Simulation summary

AlTiTaO₆ [#150]; Slack's formula on r2SCAN's elastic constants; lattice thermal conductivity at 300 K by Slack's formula: 11.1 W/(m K)
Ba₃Sr₆La₆Al₆Re₄O₃₅ [#71]; Slack's formula on r2SCAN's elastic constants; lattice thermal conductivity at 300 K by Slack's formula: 5.0 W/(m K)
BeScON [Pca21]; Slack's formula on r2SCAN's elastic constants; lattice thermal conductivity at 300 K by Slack's formula: 25.1 W/(m K)
CoO2H [Pbcn]; Slack's formula on r2SCAN+rVV10's elastic constants; lattice thermal conductivity at 300 K by Slack's formula: 28.5 W/(m K)